Calculated properties

formula & space group & case & method & remark & result \\
\hline
ordered Hf$_{0.75}$Zr$_{0.25}$O$_2$ & No. 2 & Mn substitutional on Hf, atomic position 2i: 0.22, 0.21, 0.98 & r2SCAN with HSE06 band edges & further charges may be stable & E(+/3+) - E$_{VBM}$ 0.07 eV; E$_{CBM}$ - E(+/3+) 5.45 eV; E(0/+) - E$_{VBM}$ 0.67 eV; E$_{CBM}$ - E(0/+) 4.84 eV; E(−/0) - E$_{VBM}$ 2.44 eV; E$_{CBM}$ - E(−/0) 3.07 eV \\
BaPd(SO$_4$)$_2$ & No. 12 & vacancy on the Pd sublattice & HSE06 hybrid DFT & - & E(−/0) - E$_{VBM}$ 0.76 eV; E$_{CBM}$ - E(−/0) 2.56 eV \\
Ca$_2$Ge$_7$O$_{16}$ & No. 117 & Sb substitutional on Ge, atomic position 8i: 0.07, 0.19, 0.49 & DD-RSH-CAM & - & E(−/+) - E$_{VBM}$ 5.37 eV; E$_{CBM}$ - E(−/+) 1.98 eV \\
MgCd3Te4 & Amm2 & interstitial Cd & r2SCAN+rVV10 with HSE06 band edges & further charges may be stable & E(0/2+) - E$_{VBM}$ 1.48 eV; E$_{CBM}$ - E(0/2+) 0.43 eV \\
diiridium trisulfide & No. 60 & F substitutional on S, Wyckoff 4c, x = 0, y = 0.55, z = 0.25 & HSE06 hybrid DFT & further charges may be stable & E(0/+) - E$_{VBM}$ 0.94 eV; E$_{CBM}$ - E(0/+) 0.84 eV; E(−/0) - E$_{VBM}$ 1.32 eV; E$_{CBM}$ - E(−/0) 0.46 eV \\
CuAu-ordered copper aluminium disulphide & - & Gd substitutional on Cu & r2SCAN with HSE06 band edges & 4f levels left out & E(−/0) - E$_{VBM}$ 2.59 eV; E$_{CBM}$ - E(−/0) 0.17 eV; E(2−/−) - E$_{VBM}$ 2.64 eV; E$_{CBM}$ - E(2−/−) 0.11 eV \\
alpha-aluminum(III) oxide & - & Hf-Cl pair (Hf$_{\mathrm{Al}}$–Cl$_{\mathrm{O}}$) & r2SCAN meta-GGA & Cl_O–Hf_Al(0) is lower with its parts further apart & E(0/+) - E$_{VBM}$ 6.23 eV \\
Zr$_3$Sn$_2$Se$_8$ & No. 12 & Nb substitutional on Zr, site multiplicity 4, Wyckoff letter h, frac. coords 0 0.26 0.5 & HSE06 hybrid DFT & - & E(0/+) - E$_{VBM}$ 0.46 eV; E$_{CBM}$ - E(0/+) 0.44 eV; E(−/0) - E$_{VBM}$ 0.74 eV; E$_{CBM}$ - E(−/0) 0.15 eV \\
(H3O)LiSO4 & Pna21 & interstitial O & r2SCAN with HSE06 band edges & - & E(2−/−) - E$_{VBM}$ 4.48 eV \\
galena (lead monosulfide) & - & Cr interstitial & HSE06 hybrid DFT & further charges may be stable & E(+/2+) - E$_{VBM}$ 0.36 eV; E$_{CBM}$ - E(+/2+) 0.44 eV \\
MgO & Fm-3m & Hf on Mg's site & r2SCAN with HSE06 band edges & - & E(+/2+) - E$_{VBM}$ 5.59 eV; E$_{CBM}$ - E(+/2+) 0.95 eV; E(0/+) - E$_{VBM}$ 6.35 eV; E$_{CBM}$ - E(0/+) 0.19 eV \\
Na$_5$Nd$_4$Si$_4$O$_{16}$F & No. 82 & O antisite on the F site & HSE06 hybrid DFT & 4f levels left out & E(0/+) - E$_{VBM}$ 1.41 eV; E$_{CBM}$ - E(0/+) 4.91 eV; E(−/0) - E$_{VBM}$ 1.98 eV; E$_{CBM}$ - E(−/0) 4.34 eV \\
As$_2$TeSe$_2$ & No. 12 & Ge substitutional on As, atomic position 4i: 0.3, 0, 0.86 & HSE06 hybrid DFT & - & E(0/+) - E$_{VBM}$ 0.34 eV; E$_{CBM}$ - E(0/+) 0.66 eV; E(−/0) - E$_{VBM}$ 0.39 eV; E$_{CBM}$ - E(−/0) 0.61 eV \\
double perovskite tricalcium tungstate & - & vacancy on the W sublattice & r2SCAN with HSE06 band edges & - & E(2+/3+) - E$_{VBM}$ 1.35 eV; E$_{CBM}$ - E(2+/3+) 3.33 eV; E(6−/4−) - E$_{VBM}$ 3.76 eV; E$_{CBM}$ - E(6−/4−) 0.92 eV \\
GaAl$_2$N$_3$ & No. 9 & Fe substitutional on Ga & r2SCAN with HSE06 band edges & - & E(+/2+) - E$_{VBM}$ 0.37 eV \\
Sr2(NO3)(OH)3 & P-62m & H vacancy & r2SCAN with HSE06 band edges & - & E(0/+) - E$_{VBM}$ 1.05 eV; E$_{CBM}$ - E(0/+) 3.70 eV; E(−/0) - E$_{VBM}$ 2.97 eV; E$_{CBM}$ - E(−/0) 1.77 eV \\